First-principles data

Q: What does SOGGA give for the (10-10) surface of Pb5SnS4Se2 [P-3m1] (7.3 Å film) (remark: doubtful: it includes the strain energy of another functional's geometry)?
A: The E_surf is 0.4 J m⁻².